Simulation summary

* rutile-type TiO2–ZrO2 superlattice with (001) interfaces, 3 and 1 cation planes in turn, stress-free, space group Imma, the ideal rutile cell's axes a ≤ b, single domain at 0 K and fixed strain: LDA (remark: the same calculation in r2SCAN+rVV10 missed its lab check; undoped rutile TiO2 comes out much too soft) minimum eigenvalue of the total (electronic + ionic) dielectric tensor 40.0, intermediate principal component of the diagonalized static dielectric tensor 88.3, maximum principal static relative permittivity 192